{"formula": "rutile germanium dioxide", "sg": "P42/mnm", "case": "zinc substituting for germanium (ZnGe), charge -1, spin 1/2, about D2h symmetry, nucleus: Ge with 6 O at 1.87 to 1.92 Å, 3.42 Å from the atom with the most spin, mean of 4 alike", "xc": "HSE06 hybrid DFT", "quadrupole coupling eQVzz/h of ⁷³Ge [MHz]": 13.5, "field-gradient asymmetry η": 0.02, "net spin on the atom (in its Voronoi cell) [electrons]": -0.001, "net s spin on the atom (in its PAW sphere) [electrons]": -0.001, "net p spin on the atom (in its PAW sphere) [electrons]": -0.001, "net d spin on the atom (in its PAW sphere) [electrons]": 0.001}